Calculated properties

Task: estimate the r2SCAN and PBEsol+U result for EuIr2P2 in P3221.
Answer: maximum polar-mode LO frequency ωLO 505 cm^-1